First-principles data

Q: What does rev-vdW-DF2 give for CH$_3$C(O)C(CH)CH$_2$* + O* → CH$_2$C(CH)C(CH$_2$)O* + OH* on Ru(10$\bar{1}$1) (remark: the barrier may be too low, as DFT didn't follow the whole path)?
A: The C-H distance in the transition state (breaking bond) is 1.58 Å, the H-O distance in the transition state (forming bond) is 1.12 Å, the magnitude of the transition state's imaginary frequency (rigid slab) is 637 cm-1, the net Bader charge on the adsorbate in the transition state is -1.53 e and the zero-point correction to the forward barrier is -0.12 eV.